Q: What does r2SCAN+rVV10 give for the N2/GaAs(110) adsorption system with a bare substrate (coverage 0.74 per nm², intact)?
A: The minimum nonbonded N(ads)···Ga(surf) distance is 2.71 Å and the largest Δd(N-N) on adsorption is 0.001 Å.

Q: What does ωB97M-V//ωB97X-D3(BJ) give for the gas-phase dissociation V(NtBu)Cl3 → V(NtBu)Cl2 + Cl (remark: not checked against measurements; the double hybrid and the other functionals disagree)?
A: The bond dissociation energy (BDE) at 0 K is 3.27 eV.

Q: What does HSE06-D3(BJ)//r2SCAN+rVV10 give for the ligand transfer F* + SiCl4 → Cl* + SiFCl3, which hands Cl to a top Al atom (originally bonded to 5 F; already with 1 Cl in place of as many F) on α-AlF3(01-12), 5c site (1.92 nm² cell) (remark: r2SCAN+rVV10 missed its lab check on barriers; other bonds change too; the barrier may be largely the molecule's release from another site)?
A: The forward activation barrier starting from the adsorbed reactant is 0.67 eV, the apparent activation barrier relative to the separated reactants is 0.02 eV and the backward barrier from the adsorbed product state is 0.14 eV.

Q: What does rev-vdW-DF2 give for the reaction CH2CCH(CH2)O* + O* → CH2CH(O)CCH* + OH* on the Ir(100) surface?
A: The TS C···H distance (bond cleavage) is 1.43 Å, the d(H–O) at the transition state for the incipient bond is 1.15 Å, the imaginary frequency of the transition state (magnitude, rigid slab) is 1067 cm-1, the q_ads(TS), net Bader charge is -1.24 e and the ZPE correction to the forward barrier is -0.14 eV.

Q: What does r²SCAN give for an O atom (bonded to 1 In, 1 Ga and 2 Zn; 3.93 Å from the defect) at interstitial H (charge -1; as H on metal; nearest metals Ga at 1.6 Å, Ga at 1.8 Å, Zn at 2.8 Å, Ga at 3.1 Å and In at 3.2 Å) in amorphous In-Ga-Zn oxide (In:Ga:Zn = 1:4:1) (remark: not checked against measurements; a learned potential made the glass; usually not the lowest form at this charge; without the cell's charged background, about 0.2 eV higher per unit of positive charge; with the core hole its sign may differ)?
A: The initial-state contribution to the O 1s binding energy shift from the average over O atoms in the defect-free film is -0.11 eV and the initial-state chemical shift of the O 1s XPS binding energy from the same atom's defect-free value is -0.38 eV.

Q: What does r2SCAN on HSE06 geometries give for a Mn substitutional on Si in 3C-SiC (3C polytype, charge -1, spin 2, about Cs symmetry, nucleus: Si with 4 C at 1.83 to 1.89 Å, 3.11 Å from the atom with the most spin) (remark: the isotropic part lacks core polarization)?
A: The ²⁹Si a_iso is -7.13 MHz and the silicon-29 dipolar hyperfine coupling constant (A∥ − A_iso)/2 is -0.45 MHz.

Task: estimate the PBEsol ΔSCF on r2SCAN+rVV10 geometries result for a C atom (in C5H16NSi, which has no bond to the surface; bonded to 3 H and N; one of 2 alike) of reacted SiMe3(NMe2) (turned into C5H16NSi (with H from the slab, with no bond to the surface)) on GaN(0001) with 75% OH and 25% H2O on the top-layer Ga sites (coverage 0.95 per nm²) (remark: not checked against measurements; the slab has an unscreened polarization field; the surface is metastable, as it has a lower form; other products may be lower).
Answer: C 1s binding energy shift vs. C bound to 3 H and N in gas-phase DMATMS 0.37 eV

Q: What does RPBE on r2SCAN geometries give for La on Ta's site in Ta in Im-3m (remark: not checked against measurements)?
A: The heat of solution of La from bulk lanthanum is 2.38 eV.